Computed values

[PBEsol] Cu2Ga2STe3 (space group C2, monoclinic), biaxially strained by +1% in the (001) plane: average volume per atom = 25 Å3/atom
[LDA] Cd2Zn4S3Se3 (space group P3m1, trigonal), (10-10) biaxial strain, ε_∥ = +1%, ε_⊥ = 0: theoretical band gap = 0.5 eV
[HSE06] CaMgIn (space group P4/nmm): formation energy from the elements = -0.4 eV atom⁻¹
[HSE06] Ti3N2O3 (space group Cmcm, orthorhombic): theoretical band gap = 2.7 eV